Calculated properties

When an O atom (bonded to 2 Ga and 1 Zn; 3.57 Å from the defect) at interstitial H (charge -1; as a hydroxyl; nearest metals In at 2.4 Å, Ga at 2.5 Å, Ga at 2.7 Å, In at 2.8 Å and In at 2.8 Å) in amorphous indium gallium zinc oxide with an atomic ratio of In:Ga:Zn = 1:4:1 is calculated with r2SCAN (remark: such values missed their lab check; a learned potential made the glass; metals trap two of the electrons, and in HSE06 such forms are almost never as stable as charge +1; includes a lasting rearrangement of the glass), the ¹⁷O QCC (C_Q) is 4.70 MHz and the asymmetry parameter η of the electric field gradient tensor is 0.88.

We ran LAK on r²SCAN geometries on an O atom (bonded to 1 In and 2 Ga; 3.18 Å from the defect) at an O vacancy holding one H (charge -1; as H on metal; the missing O was bonded to 2 In, 1 Ga and 1 Zn; nearest metals In at 2.1 Å, Zn at 2.1 Å, Ga at 2.3 Å, In at 2.9 Å and Ga at 3.4 Å) in amorphous indium gallium zinc oxide with an atomic ratio of In:Ga:Zn = 2:3:1 (remark: such values missed their lab check; a learned potential made the glass; it may ionize in a larger cell; metals trap two of the electrons, and in HSE06 such forms are almost never as stable as charge +1) and found that its ¹⁷O QCC (C_Q) is 5.44 MHz.

We ran HSE06 on r²SCAN geometries on an O atom (neighbours In at 2.08 Å (which has 5 O), In at 2.22 Å (6 O), In at 2.44 Å (5 O), In at 2.52 Å (5 O); 3.9 Å from the defect) at an O vacancy holding two H (charge 0; as two H on metals; the missing O was bonded to 3 In and 1 Zn; nearest metals In at 2.1 Å, In at 2.1 Å, Zn at 2.3 Å, In at 2.5 Å and Zn at 2.9 Å) in amorphous indium gallium zinc oxide with an atomic ratio of In:Ga:Zn = 3:1:1 (remark: such values missed their lab check; a learned potential made the glass) and found that its ¹⁷O QCC (C_Q) is -3.65 MHz and its asymmetry parameter η of the electric field gradient tensor is 0.53.

We ran LAK on r²SCAN geometries on an O atom (bonded to 1 In, 1 Ga and 2 Zn; to 1 In, 2 Ga and 1 Zn without the defect; 3.92 Å from the defect) at interstitial H (charge +1; as a hydroxyl; nearest metals Zn at 2.4 Å, Zn at 2.4 Å, Zn at 2.5 Å, In at 2.8 Å and Ga at 2.8 Å) in amorphous indium gallium zinc oxide with an atomic ratio of In:Ga:Zn = 1:3:6 (remark: such values missed their lab check; a learned potential made the glass; includes a lasting rearrangement of the glass) and found that its ¹⁷O QCC (C_Q) is -1.95 MHz.

We ran HSE06 on r²SCAN geometries on an O atom (bonded to 3 In and 1 Zn; 2.86 Å from the defect) at an O vacancy holding one H (charge +1; as H on metal; the missing O was bonded to 2 In, 1 Ga and 1 Zn; nearest metals In at 2.0 Å, In at 2.1 Å, Ga at 2.7 Å, Zn at 2.9 Å and Zn at 3.0 Å) in amorphous indium gallium zinc oxide with an atomic ratio of In:Ga:Zn = 3:2:1 (remark: such values missed their lab check; a learned potential made the glass; the sign means little, as η is near 1) and found that its ¹⁷O QCC (C_Q) is 3.27 MHz.

We ran LAK on r²SCAN geometries on an O atom (bonded to 3 In and 1 Ga; 2.96 Å from the defect) at an O vacancy holding one H (charge -1; as H on metal; the missing O was bonded to 2 In and 1 Zn; nearest metals In at 1.8 Å, In at 1.9 Å, Zn at 2.2 Å, Ga at 3.3 Å and Zn at 3.5 Å) in amorphous InGaZnO4 cooled from the melt at 3 K/ps (remark: such values missed their lab check; a learned potential made the glass; it may ionize in a larger cell; metals trap two of the electrons, and in HSE06 such forms are almost never as stable as charge +1) and found that its ¹⁷O QCC (C_Q) is -1.78 MHz.

We ran r2SCAN on an O atom (bonded to 3 In and 1 Ga at 1.89 to 2.35 Å) in amorphous In-Ga-Zn oxide (In:Ga:Zn = 2:1:2) (defect-free, quenched sample 5) (remark: such values missed their lab check; a learned potential made the glass) and found that its ¹⁷O QCC (C_Q) is 2.96 MHz and its asymmetry parameter η of the electric field gradient tensor is 0.52.

When an O atom (bonded to 1 In, 1 Ga and 1 Zn; 2.91 Å from the defect) at an O vacancy with one H 3.6 Å away (charge -1; as H on metal; the missing O was bonded to 1 Ga and 3 Zn; the metals nearest to the vacant site are Zn at 1.2 Å, Ga at 1.6 Å, Zn at 2.4 Å, Ga at 3.0 Å and Ga at 3.5 Å) in amorphous indium gallium zinc oxide with an atomic ratio of In:Ga:Zn = 1:3:2 is calculated with HSE06 on r²SCAN geometries (remark: such values missed their lab check; a learned potential made the glass; metals trap two of the electrons, and in HSE06 such forms are almost never as stable as charge +1), the ¹⁷O QCC (C_Q) is 6.43 MHz.

When an O atom (bonded to 3 In; to 4 In without the defect; 3.39 Å from the defect) at an O vacancy (charge +2; the missing O was bonded to 3 In and 1 Zn; nearest metals Zn at 1.3 Å, In at 2.3 Å, In at 2.4 Å, In at 2.9 Å and Zn at 3.2 Å) in amorphous In-Zn mixed oxide with a molar In-to-Zn ratio of 5:1 is calculated with r2SCAN (remark: such values missed their lab check; a learned potential made the glass; includes a lasting rearrangement of the glass), the ¹⁷O QCC (C_Q) is 3.08 MHz and the asymmetry parameter η of the electric field gradient tensor is 0.85.

We ran r2SCAN on an O atom (bonded to 1 Ga and 2 Zn at 1.81 to 1.93 Å) (the lower in coupling of 2 such) in amorphous Ga-Zn mixed oxide with a molar Ga-to-Zn ratio of 1:2 (defect-free, quenched sample 7) (remark: such values missed their lab check; a learned potential made the glass) and found that its ¹⁷O QCC (C_Q) is 3.67 MHz and its asymmetry parameter η of the electric field gradient tensor is 0.35.

When an O atom (bonded to 3 In and 1 Zn at 2.07 to 2.27 Å) in amorphous In-Ga-Zn oxide (In:Ga:Zn = 10:1:1) (defect-free, quenched sample 7) is calculated with HSE06 on r²SCAN geometries (remark: such values missed their lab check; a learned potential made the glass), the ¹⁷O QCC (C_Q) is 3.27 MHz.

We ran LAK on r²SCAN geometries on an O atom (bonded to 2 Ga and 1 Zn; to 1 Ga and 2 Zn without the defect; 3.87 Å from the defect) at interstitial H (charge -1; as a hydroxyl; nearest metals Zn at 2.4 Å, Zn at 2.6 Å, Zn at 2.7 Å, Zn at 2.7 Å and Zn at 2.7 Å) in amorphous Ga-Zn mixed oxide with a molar Ga-to-Zn ratio of 1:5 (remark: such values missed their lab check; a learned potential made the glass; metals trap two of the electrons, and in HSE06 such forms are almost never as stable as charge +1; includes a lasting rearrangement of the glass) and found that its ¹⁷O QCC (C_Q) is 4.57 MHz.

When an O atom (bonded to 2 In and 1 Zn; 2.64 Å from the defect) at an O vacancy holding two H (charge 0; as two H on metals; the missing O was bonded to 3 In and 1 Zn; nearest metals In at 1.7 Å, Zn at 2.3 Å, In at 2.4 Å, In at 2.7 Å and In at 3.6 Å) in amorphous In-Zn mixed oxide with a molar In-to-Zn ratio of 1:3 is calculated with LAK on r²SCAN geometries (remark: such values missed their lab check; a learned potential made the glass), the ¹⁷O QCC (C_Q) is -2.84 MHz.

We ran HSE06 on r²SCAN geometries on an O atom (bonded to 3 Ga; 1.77 Å from the defect) at interstitial H (charge -1; as a hydroxyl; nearest metals Ga at 2.3 Å, Ga at 2.5 Å, In at 2.6 Å, Ga at 2.6 Å and In at 2.9 Å) in amorphous In-Ga mixed oxide with a molar In-to-Ga ratio of 1:1 (remark: such values missed their lab check; a learned potential made the glass; metals trap two of the electrons, and in HSE06 such forms are almost never as stable as charge +1; includes a lasting rearrangement of the glass) and found that its ¹⁷O QCC (C_Q) is 4.13 MHz.

We ran r2SCAN on an O atom (bonded to 3 In; 3.86 Å from the defect) at an O vacancy holding two H (charge +2; as one H on metal and a hydroxyl; the missing O was bonded to 2 In and 2 Zn; nearest metals Zn at 2.2 Å, In at 2.2 Å, Zn at 2.3 Å, In at 2.6 Å and In at 2.9 Å) in amorphous In-Zn mixed oxide with a molar In-to-Zn ratio of 2:1 (remark: such values missed their lab check; a learned potential made the glass; includes a lasting rearrangement of the glass) and found that its ¹⁷O QCC (C_Q) is 4.74 MHz and its asymmetry parameter η of the electric field gradient tensor is 0.24.

When an O atom (bonded to 3 Ga; to 3 Ga and 1 Zn without the defect; 2.89 Å from the defect) at an O vacancy (charge 0; the missing O was bonded to 2 Ga and 1 Zn; nearest metals Zn at 1.5 Å, Ga at 1.6 Å, Ga at 2.5 Å, Zn at 3.0 Å and Ga at 3.3 Å) in amorphous Ga-Zn mixed oxide with a molar Ga-to-Zn ratio of 1:1 is calculated with HSE06 on r²SCAN geometries (remark: such values missed their lab check; a learned potential made the glass; the sign means little, as η is near 1), the ¹⁷O QCC (C_Q) is 4.33 MHz.